Calculated properties

Q: What does r2SCAN+rVV10 give for the reaction C=C + H2O → C(OH)-CH of one molecule with one C=C bond in a-C:H with a hydrogen content of 36 at.% (simulation cell C96H54) (at one 1.37 Å bond picked for a low product, with the attacked C bonded to 1 H and 2 C, and the double bond's other C to 3 C at angles of 108° and 127° to the bond, before the molecule comes) (remark: the glass is a bond-switching model)?
A: The net charge on the attacked C by Bader partitioning is -0.10 e and the Bader charge of the double bond's other C is 0.04 e.